LaAl3O6 in C2/c, Sr substituting for La, 1 in 4 by DFT (PBEsol) → total magnetization of the cell 0.997 μ_B, maximum site-projected spin moment 0.260 μ_B
trigonal Na3InCl6, (0001) surface plane, film thickness 6.2 Å by mTASK → ionisation energy 7.3 eV
orthorhombic germanium(IV) sulfide in Fdd2, (010) surface plane, film thickness 15.0 Å by HSE06 hybrid DFT → ionisation energy 7.0 eV
Y5Si3 in P63/mcm by v2-sregTM → N(E) within ~0.4 eV of EF 0.629 states/eV per atom